r2SCAN+rVV10 predicts that C5H12MgN2O9 (space group P-1) has a ⟨q_Bader⟩(N) of -1.36 e, a ⟨q_Bader⟩(H) of 0.59 e, a ⟨q_Bader⟩(Mg) of 1.77 e, a ⟨q_Bader⟩(C) of 1.12 e and a ⟨q_Bader⟩(O) of -1.29 e.